crystal; space group; theory; result; experiment
Cu4NiSc; #216; r²SCAN; "closest Cu–Cu contact distance 2.38 Å; nearest-neighbour Ni–Cu distance 2.80 Å; nearest-neighbour Sc–Cu distance 2.81 Å"; -
CoCu2Sc2; #139; r²SCAN; "colour parameter L* 71; colour parameter a* 4; CIELAB b* -5; CIELAB chroma C* 7"; -
Ga2La4N; #12; r²SCAN; magnetic moment 0.0 Bohr magnetons per atom; -
Cl5KZn2; #11; r2SCAN+rVV10 shifted to the HSE06 gap; "refractive index extrapolated to infinite wavelength 1.62; optical dielectric constant 2.64; real refractive index (589 nm) 1.65; birefringence Δn at long wavelengths 0.037; double refraction for 589 nm light 0.040; Abbe number 44"; -
As2Se4Sr; #1; r2SCAN+rVV10; "single-crystal elastic constant C11 55.3 GPa; single-crystal elastic constant C12 9.4 GPa; single-crystal elastic constant C13 11.2 GPa; single-crystal elastic constant C22 48.6 GPa; single-crystal elastic constant C23 11.0 GPa; single-crystal elastic constant C33 37.4 GPa"; -
FeTa2W; #225; r²SCAN; "n(Ta 5d) per atom summed over filled states 4.0; band center ε_5d − EF of occupied Ta states -2.55 eV; n(W 5d) per atom summed over filled states 5.2; band center ε_5d − EF of occupied W states -2.30 eV; n(Fe 3d) per atom summed over filled states 6.8; band center ε_3d − EF of occupied Fe states -2.00 eV"; -
AlMn5Rh6; #71; r²SCAN; cell volume per atom 14 Å^3/atom; -
panichiite (ammonium stannic chloride); -; r2SCAN+rVV10 shifted to the HSE06 gap; "refractive index extrapolated to infinite wavelength 1.76; optical dielectric constant 3.10; real refractive index (589 nm) 1.79; Abbe number 34; direct absorption onset at α = 1 μm⁻¹ 4.14 eV; calculated absorption edge offset above Eg 0.50 eV"; refractive index = 1.678 (single crystal, at 589 nm)